Computed values

We ran DFT (r2SCAN) on an O atom (bonded to 1 Ga and 3 Zn; 3.29 Å from the defect) at an O vacancy (charge 0; the missing O was bonded to 1 Ga and 3 Zn; nearest metals Zn at 1.4 Å, Ga at 1.7 Å, Zn at 2.5 Å, Zn at 2.7 Å and Zn at 2.8 Å) in a-Ga-Zn-O (cation ratio Ga:Zn = 1:2) (remark: such values missed their lab check; a learned potential made the glass; the sign means little, as η is near 1) and found that its oxygen-17 quadrupolar coupling C_Q is -2.39 MHz and its quadrupolar asymmetry is 0.98.

When an O atom (bonded to 1 In and 2 Ga; 3.09 Å from the defect) at an O vacancy (charge +2; the missing O was bonded to 1 In and 2 Ga; nearest metals Ga at 2.2 Å, Ga at 2.4 Å, Ga at 2.8 Å, Ga at 2.8 Å and In at 2.9 Å) in a-In-Ga-O (cation ratio In:Ga = 1:5) is calculated with DFT (r2SCAN) (remark: such values missed their lab check; a learned potential made the glass), the oxygen-17 quadrupolar coupling C_Q is -4.10 MHz and the quadrupolar asymmetry is 0.82.

When an O atom (bonded to 1 In, 1 Ga and 1 Zn; 2.77 Å from the defect) at interstitial H (charge +1; as a hydroxyl; nearest metals Zn at 2.5 Å, Zn at 2.6 Å, Ga at 3.3 Å, Zn at 3.4 Å and In at 3.4 Å) in InGaZnO₄ (amorphous, low density, 5.24 g/cm³) is calculated with LAK on r2SCAN geometries (remark: such values missed their lab check; a learned potential made the glass; includes a lasting rearrangement of the glass), the oxygen-17 quadrupolar coupling C_Q is 5.10 MHz.

When an O atom (bonded to 1 In, 1 Ga and 2 Zn at 1.87 to 2.11 Å) in amorphous In-Ga-Zn oxide (In:Ga:Zn = 2:3:1) (defect-free, quenched sample 6) is calculated with DFT (r2SCAN) (remark: such values missed their lab check; a learned potential made the glass), the oxygen-17 quadrupolar coupling C_Q is -2.70 MHz and the quadrupolar asymmetry is 0.32.

When an O atom (bonded to 4 Zn; 2.81 Å from the defect) at an O vacancy holding two H (charge +2; as one H on metal and a hydroxyl; the missing O was bonded to 4 Zn; nearest metals Zn at 1.9 Å, Zn at 1.9 Å, Zn at 2.1 Å, Zn at 3.2 Å and Zn at 3.4 Å) in a-In-Zn-O (cation ratio In:Zn = 1:3) is calculated with LAK on r2SCAN geometries (remark: such values missed their lab check; a learned potential made the glass), the oxygen-17 quadrupolar coupling C_Q is -2.44 MHz.

When an O atom (bonded to 3 Ga at 1.84 to 1.94 Å) in a-In-Ga-O (cation ratio In:Ga = 1:1) (defect-free, melt-quenched sample 8) is calculated with DFT (r2SCAN) (remark: such values missed their lab check; a learned potential made the glass), the oxygen-17 quadrupolar coupling C_Q is 4.69 MHz and the quadrupolar asymmetry is 0.69.

We ran LAK on r2SCAN geometries on an O atom (bonded to 4 Zn; 2.97 Å from the defect) at an O vacancy holding two H (charge +2; as one H on metal and a hydroxyl; the missing O was bonded to 2 In and 2 Zn; nearest metals Zn at 1.8 Å, In at 2.4 Å, In at 2.4 Å, Zn at 2.8 Å and Zn at 3.6 Å) in a-In-Zn-O (cation ratio In:Zn = 1:5) (remark: such values missed their lab check; a learned potential made the glass) and found that its oxygen-17 quadrupolar coupling C_Q is 1.82 MHz.

We ran HSE06 on r2SCAN geometries on an O atom (bonded to 2 In and 2 Zn at 1.94 to 2.27 Å) in a-In-Zn-O (cation ratio In:Zn = 1:1) (defect-free, melt-quenched sample 5) (remark: such values missed their lab check; a learned potential made the glass; the sign means little, as η is near 1) and found that its oxygen-17 quadrupolar coupling C_Q is -0.87 MHz.

We ran HSE06 on r2SCAN geometries on an O atom (bonded to 2 Ga and 1 Zn; 3.99 Å from the defect) at an O vacancy (charge +2; the missing O was bonded to 2 Ga and 2 Zn; nearest metals Ga at 1.8 Å, Ga at 2.0 Å, Zn at 2.1 Å, Zn at 2.6 Å and Zn at 3.4 Å) in a-Ga-Zn-O (cation ratio Ga:Zn = 1:1) (remark: such values missed their lab check; a learned potential made the glass) and found that its oxygen-17 quadrupolar coupling C_Q is 5.99 MHz.

When an O atom (bonded to 3 In at 2.08 to 2.16 Å) in a-In-Zn-O (cation ratio In:Zn = 2:1) (defect-free, melt-quenched sample 4) is calculated with HSE06 on r2SCAN geometries (remark: such values missed their lab check; a learned potential made the glass), the oxygen-17 quadrupolar coupling C_Q is 5.43 MHz.

When an O atom (bonded to 3 In and 1 Zn; 2.86 Å from the defect) at an O vacancy (charge 0; the missing O was bonded to 4 In; nearest metals In at 1.9 Å, In at 2.2 Å, In at 2.3 Å, In at 2.7 Å and In at 3.9 Å) in amorphous In-Ga-Zn oxide (In:Ga:Zn = 4:1:1) is calculated with HSE06 on r2SCAN geometries (remark: such values missed their lab check; a learned potential made the glass), the oxygen-17 quadrupolar coupling C_Q is 2.84 MHz.

We ran LAK on r2SCAN geometries on an O atom (bonded to 3 In and 1 Ga; 3.86 Å from the defect) at an O vacancy holding one H (charge +1; as H on metal; the missing O was bonded to 4 In; nearest metals In at 2.0 Å, In at 2.2 Å, In at 2.3 Å, In at 2.6 Å and In at 3.6 Å) in a-In-Ga-O (cation ratio In:Ga = 2:1) (remark: such values missed their lab check; a learned potential made the glass) and found that its oxygen-17 quadrupolar coupling C_Q is -1.77 MHz.

We ran DFT (r2SCAN) on an O atom (bonded to 1 In, 1 Ga and 1 Zn at 1.84 to 2.33 Å) in amorphous indium gallium zinc oxide with an atomic ratio of In:Ga:Zn = 5:1:3 (defect-free, melt-quenched sample 5) (remark: such values missed their lab check; a learned potential made the glass) and found that its oxygen-17 quadrupolar coupling C_Q is 3.88 MHz and its quadrupolar asymmetry is 0.28.

When an O atom (of a hydroxyl; neighbours Zn at 1.98 Å (which has 4 O), Zn at 2.15 Å (5 O), In at 2.33 Å (6 O); H at 0.983 Å; 0.98 Å from the defect) at interstitial H (charge +1; as a hydroxyl; nearest metals Zn at 2.4 Å, Zn at 2.4 Å, Zn at 2.5 Å, In at 2.8 Å and Ga at 2.8 Å) in amorphous indium gallium zinc oxide with an atomic ratio of In:Ga:Zn = 1:3:6 is calculated with DFT (r2SCAN) (remark: such values missed their lab check; a learned potential made the glass; includes a lasting rearrangement of the glass), the oxygen-17 quadrupolar coupling C_Q is -5.10 MHz and the quadrupolar asymmetry is 0.67.

When an O atom (bonded to 2 In and 2 Zn; 2.96 Å from the defect) at an O vacancy holding one H (charge -1; as H on metal; the missing O was bonded to 4 Zn; nearest metals Zn at 1.7 Å, Zn at 1.7 Å, Zn at 1.9 Å, Zn at 2.3 Å and Zn at 3.2 Å) in a-In-Zn-O (cation ratio In:Zn = 1:2) is calculated with HSE06 on r2SCAN geometries (remark: such values missed their lab check; a learned potential made the glass; it may ionize in a larger cell; metals trap two of the electrons, and in HSE06 such forms are almost never as stable as charge +1), the oxygen-17 quadrupolar coupling C_Q is -2.99 MHz.

We ran DFT (r2SCAN) on an O atom (bonded to 2 Ga and 1 Zn; 3.44 Å from the defect) at interstitial H (charge -1; as H on metal; nearest metals Ga at 1.6 Å, Zn at 1.9 Å, Ga at 3.0 Å, Ga at 3.3 Å and Ga at 3.6 Å) in a-Ga-Zn-O (cation ratio Ga:Zn = 2:1) (remark: such values missed their lab check; a learned potential made the glass; usually not the lowest form at this charge; includes a lasting rearrangement of the glass) and found that its oxygen-17 quadrupolar coupling C_Q is 5.13 MHz and its quadrupolar asymmetry is 0.24.

We ran LAK on r2SCAN geometries on an O atom (bonded to 2 In and 1 Zn; 2.96 Å from the defect) at an O vacancy with one H 3.6 Å away (charge -1; as H on metal; the missing O was bonded to 2 In and 2 Zn; the metals nearest to the vacant site are In at 1.8 Å, In at 2.1 Å, Zn at 2.3 Å, Zn at 2.4 Å and In at 3.5 Å) in amorphous indium gallium zinc oxide with an atomic ratio of In:Ga:Zn = 1:1:4 (remark: such values missed their lab check; a learned potential made the glass; it may ionize in a larger cell; metals trap two of the electrons, and in HSE06 such forms are almost never as stable as charge +1) and found that its oxygen-17 quadrupolar coupling C_Q is 4.93 MHz.

We ran DFT (r2SCAN) on an O atom (bonded to 2 In and 1 Ga at 1.89 to 2.12 Å) in amorphous indium gallium zinc oxide with an atomic ratio of In:Ga:Zn = 1:4:1 (defect-free, melt-quenched sample 3) (remark: such values missed their lab check; a learned potential made the glass) and found that its oxygen-17 quadrupolar coupling C_Q is 4.58 MHz and its quadrupolar asymmetry is 0.17.

When an O atom (bonded to 2 Ga and 2 Zn; 2.90 Å from the defect) at interstitial H (charge +1; as a hydroxyl; nearest metals Ga at 2.4 Å, Zn at 2.5 Å, Zn at 2.5 Å, Ga at 2.6 Å and Ga at 2.8 Å) in a-Ga-Zn-O (cation ratio Ga:Zn = 5:1) is calculated with LAK on r2SCAN geometries (remark: such values missed their lab check; a learned potential made the glass), the oxygen-17 quadrupolar coupling C_Q is 3.56 MHz.

When an O atom (bonded to 1 Ga and 2 Zn; 2.92 Å from the defect) at interstitial H (charge -1; as H on metal; nearest metals Zn at 1.6 Å, Zn at 1.7 Å, Ga at 3.3 Å, Zn at 3.4 Å and Zn at 3.5 Å) in amorphous Ga-Zn oxide (Ga:Zn = 1:5) is calculated with DFT (r2SCAN) (remark: such values missed their lab check; a learned potential made the glass; usually not the lowest form at this charge; includes a lasting rearrangement of the glass), the oxygen-17 quadrupolar coupling C_Q is 6.43 MHz and the quadrupolar asymmetry is 0.68.

We ran DFT (r2SCAN) on an O atom (bonded to 3 In and 1 Ga at 2.02 to 2.37 Å) in a-In-Ga-O (cation ratio In:Ga = 3:1) (defect-free, melt-quenched sample 6) (remark: such values missed their lab check; a learned potential made the glass) and found that its oxygen-17 quadrupolar coupling C_Q is 2.46 MHz and its quadrupolar asymmetry is 0.44.

We ran DFT (r2SCAN) on an O atom (bonded to 1 Ga and 2 Zn; 3.07 Å from the defect) at an O vacancy with one H 2.8 Å away (charge -1; as H on metal; the missing O was bonded to 4 In; the metals nearest to the vacant site are In at 1.7 Å, In at 2.0 Å, In at 2.2 Å, In at 2.4 Å and Ga at 3.4 Å) in amorphous indium gallium zinc oxide with an atomic ratio of In:Ga:Zn = 3:2:1 (remark: such values missed their lab check; a learned potential made the glass; it may ionize in a larger cell; metals trap two of the electrons, and in HSE06 such forms are almost never as stable as charge +1) and found that its oxygen-17 quadrupolar coupling C_Q is 4.83 MHz and its quadrupolar asymmetry is 0.34.

We ran HSE06 on r2SCAN geometries on an O atom (bonded to 1 In and 2 Ga; 3.45 Å from the defect) at an O vacancy holding one H (charge +1; as H on metal; the missing O was bonded to 1 In, 1 Ga and 1 Zn; nearest metals Zn at 2.0 Å, Ga at 2.0 Å, In at 2.9 Å, Ga at 3.1 Å and Ga at 3.2 Å) in amorphous indium gallium zinc oxide with an atomic ratio of In:Ga:Zn = 1:2:1 (remark: such values missed their lab check; a learned potential made the glass) and found that its oxygen-17 quadrupolar coupling C_Q is 5.29 MHz.

When an O atom (bonded to 1 In and 2 Ga; 2.74 Å from the defect) at an O vacancy holding one H (charge +1; as H on metal; the missing O was bonded to 1 In, 1 Ga and 2 Zn; nearest metals Ga at 1.8 Å, Zn at 2.2 Å, In at 2.5 Å, Zn at 2.9 Å and Ga at 3.2 Å) in amorphous In-Ga-Zn oxide (In:Ga:Zn = 1:1:2) is calculated with HSE06 on r2SCAN geometries (remark: such values missed their lab check; a learned potential made the glass), the oxygen-17 quadrupolar coupling C_Q is 6.05 MHz.